Computed values

bare rutile SnO₂(110), ordered monolayer of the carboxylic acid C7HF5O2 (R-COOH → RCOO* + H*, R = pentafluorophenyl, H* on a surface anion), surface density 3.11 molecules per nm², 2 in each cell / rev-vdW-DF2 (remark: sensitive to the slab's thickness) / average number of bonds formed with the substrate: 1.5 per molecule / average length of the bonds between the molecule's oxygen and surface tin: 2.17 Å
isolated Ni adatom at the A-type step (square microfacet) of Au(111) / RPBE (remark: the same calculation in r2SCAN+rVV10 missed its lab check on barriers) / upper-terrace diffusion barrier (hopping): 0.163 eV / energy barrier for hops parallel to the step, at its lower edge: 0.620 eV / barrier for adatom descent by rolling over the step edge, from the upper-edge site: 0.444 eV / step-edge (Ehrlich–Schwoebel) barrier for interlayer hopping, descent saddle minus terrace saddle: 0.239 eV / push-out barrier for step descent, from the upper edge: 0.035 eV / excess energy of the exchange-descent transition state over the terrace-diffusion transition state: -0.169 eV
polar orthorhombic (Pca21) ZrO2 with La on 6.25% of the cation sites, Sc on 6.25% of the cation sites and compensating vacancies on 3.12% of the O sites, stress-free, one quasi-random Zr28La2Sc2O62 cell, single domain, axis 1 the long one and 3 along the polarization as counted from fluorite / DFT (r2SCAN) (remark: not checked against measurements; a more distorted form of the stress-free polar phase is lower) / piezoelectric coefficient e33: -1.26 C/m² / piezoelectric coefficient e31: -1.26 C/m² / piezoelectric coefficient e32: -1.66 C/m² / piezoelectric coefficient e15: -0.14 C/m² / piezoelectric coefficient e24: 0.61 C/m²
fluorinated (001)-oriented m-HfO₂ slab with 7.6 bridge-bonded F atoms per nm², Si atom (bonded to 3 H and Si; 2.1 Å above the adsorbate-free surface's top heavy atom) of intact adsorbed Si2H6, coverage 0.95 × 10¹⁴ cm⁻² / HSE06 ΔSCF on r²SCAN+rVV10 geometries (remark: not checked against measurements; one of several forms of this termination; the surface is metastable, as it has a lower form) / Si 2p3/2 binding energy shift relative to Si bonded to 3 H and Si in gas-phase Si₂H₆: -0.25 eV
wurtzite AlN, substitutional scandium impurity at the aluminum site neighboring a substitutional silicon impurity at the aluminum site (Sc(Al)–Si(Al)), charge 0, spin 1/2, about C1 symmetry, nucleus: Al with 4 N at 1.87 to 1.90 Å, 5.32 Å from the atom with the most spin / r²SCAN on HSE06 geometries / Voronoi spin population of the atom: 0.010 electrons
aqueous [TeO2(C6H4O2)(OH)2]²⁻, octahedral, singlet, ligand bound by 2 phenolic O; ligand, in any protonation state: catecholate / ωB97M-V/SMD//B3LYP-D4 with no outer waters / HOMO energy level (E_HOMO): -7.759 eV / lowest unoccupied MO energy (orbital may be spatially diffuse): 0.173 eV / ΔG_solv (implicit solvent): -860.9 kJ/mol / electric dipole moment μ (centre-of-mass origin): 13.37 D
solid C9H18N3O6Sb (SMILES CN(C)C(=O)[O][Sb]([O]C(=O)N(C)C)[O]C(=O)N(C)C), molecular solid crystallizing in P21/c, primitive cell containing 4 formula units / rev-vdW-DF2 (remark: this method missed its lab check on differences between like compounds; probably too high, as the crystal has no thermal expansion or disorder) / sublimation entropy ΔS_sub at 298 K and 1 bar: 260 J/(mol K)
polar orthorhombic ZrO₂ (space group Pca2₁), (101) film, -3% epitaxial strain / HSE06 on r²SCAN+rVV10 geometries (remark: not checked against measurements) / calculated bandgap: 5.52 eV
hydroxylated hexagonal-phase La₂O₃ (0001) (OH coverage = 10.0 nm⁻²), reaction OH* + H2S → SH* + H2O (surface group's replacement), surface cell area 1.20 nm² / r²SCAN+rVV10 (remark: not checked against measurements; the product isn't quite the equation's) / reaction energy ΔE, separated reactants → separated products: -0.29 eV / pre-desorption reaction energy, from separated reactants to adsorbed products: -0.72 eV / E_des of the gaseous product: 0.43 eV
silanol-terminated SiO₂ (α-cristobalite, (101) face) with 4.9 single ≡Si–OH sites per nm², O atom (in C3H9O4Si; bonded to O and Si) of the adsorbed product of the step O-SiHMe(OEt)* + O3 → O-SiH(OEt)(OOOMe)* (earlier: SiHMe(OEt)2 binds at O-H and loses OEt as EtOH), coverage 0.61 × 10¹⁴ cm⁻² / HSE06 ΔSCF on r²SCAN+rVV10 geometries (remark: its lab check passed, but had no case like this; the product may have lower forms; less sure, as electrons probably drifted into a level that the hole pulls down) / O 1s BE (vs. E_vac of the adsorbate-free surface, one-point calibration to experiment): 538.51 eV / EB(O 1s) − EB(substrate O 1s): 0.56 eV
4H-SiC, substitutional boron impurity at the silicon site neighboring a substitutional germanium impurity at the silicon site (B(Si)–Ge(Si)), 4H structure, charge state -1, at the silicon site coordinated by 4 carbon atoms at 1.89 to 1.90 Å / DFT (r2SCAN) / net Bader charge of one carbon atom located 1.1 Å from the centre of the defect: -2.30 e / C Bader charge averaged over 2 atoms located 2.3 Å from the center of the defect: -2.62 e / C Bader charge averaged over 2 atoms located 2.5 Å from the center of the defect: -2.48 e / Si Bader charge averaged over 4 atoms located 2.6 Å from the center of the defect: 2.76 e / net Bader charge of one carbon atom located 3.1 Å from the centre of the defect: -2.63 e / net Bader charge of one carbon atom located 3.3 Å from the centre of the defect: -2.48 e
interstitial H in amorphous In-Zn oxide (In:Zn = 2:1) / DD-PBE0 + transition-state theory with r²SCAN prefactors (remark: a learned potential made the glass; the activation energy is too high, to judge by measurements) / standard deviation across samples of the Arrhenius activation energy of defect diffusion, charge state +1, 100 to 400 °C: 0.23 eV